At the PBEsol ΔSCF on r²SCAN+rVV10 geometries level, a surface F atom (bonded to 2 Hf; 0.5 Å below the adsorbate-free surface's top heavy atom) beside intact adsorbed SiMe3(NMe2) on F-terminated m-HfO₂(1̄11) (18.3 F nm⁻²) (θ = 0.76 nm⁻²) (remark: its lab check passed, but had no case like this; the surface is metastable, as it has a lower form; a bond of the surface opens) shows a BE(F 1s) relative to E_vac of the surface prior to adsorption (single-line experimental calibration) of 691.77 eV.